Simulation summary

At the DFT-PBEsol level, monoclinic Pd5 Se1 (C2/m, #12) shows an electronic DOS in a window of about ±0.2 eV centered on the Fermi energy of 0.739 states/eV per atom, a Hill-averaged shear modulus GH of 42.99 GPa, an isotropic Young's modulus in the Voigt–Reuss–Hill (VRH) scheme of 119.3 GPa, an isotropic Poisson ratio (VRH) of 0.388, a longitudinal sound velocity vl (polycrystalline) of 4.553 km s⁻¹ and a polycrystalline transverse sound velocity of 1.948 km s⁻¹. According to DFT-r2SCAN, the tetragonal Ga1 Rh1 Sr1(101) surface (P4/nmm, #129) (t_film = 7.5 Å) has an electronic DOS in a window of about ±0.2 eV centered on the Fermi energy of 0.665 states/eV per atom. According to DFT-r2SCAN, the (110) surface of Ti4IrRh (P4/mmm) (8.6 Å film) has an electronic DOS in a window of about ±0.2 eV centered on the Fermi energy of 0.936 states/eV per atom. At the DFT-r2SCAN level, tetragonal Al1 Ni7 (I4/mmm, #139) shows an electronic DOS in a window of about ±0.2 eV centered on the Fermi energy of 0.959 states/eV per atom, a DOS spin polarization near EF of -59.33 % and a highest spin moment of any atom of 0.753 μ_B. According to rev-vdW-DF2, tetragonal Ga1 Ge1 La1 Pd2 (P4/nmm, #129) has an electronic DOS in a window of about ±0.2 eV centered on the Fermi energy of 0.638 states/eV per atom. At the BEEF-vdW level, the hexagonal Ir1 La3 Pd2 Sn3(10-10) surface (P-62m, #189) (t_film = 13.1 Å) shows an electronic DOS in a window of about ±0.2 eV centered on the Fermi energy of 0.522 states/eV per atom. According to BEEF-vdW, a sheet of MoVS3Se (Pm) (2 layers) has an electronic DOS in a window of about ±0.2 eV centered on the Fermi energy of 0.588 states/eV per atom. According to DFT-r2SCAN, the tetragonal Ag1 Cu1 Zn2(100) surface (I-4m2, #119) (t_film = 7.4 Å) has an electronic DOS in a window of about ±0.2 eV centered on the Fermi energy of 0.297 states/eV per atom. According to HISS, the tetragonal Al1 Hf4 P1(100) surface (I422, #97) (t_film = 6.5 Å) has an electronic DOS in a window of about ±0.2 eV centered on the Fermi energy of 0.424 states/eV per atom. According to AM05, V3W2Mo3 (Immm) has an electronic DOS in a window of about ±0.2 eV centered on the Fermi energy of 0.547 states/eV per atom. According to v2-sregTM, the trigonal Al1 Mo2(10-11) surface (P-3m1, #164) (t_film = 4.4 Å) has an electronic DOS in a window of about ±0.2 eV centered on the Fermi energy of 0.900 states/eV per atom. According to DFT-r2SCAN, the orthorhombic N3 Nb1 Zr3(010) surface (Cmcm, #63) (t_film = 9.0 Å) has an electronic DOS in a window of about ±0.2 eV centered on the Fermi energy of 0.512 states/eV per atom.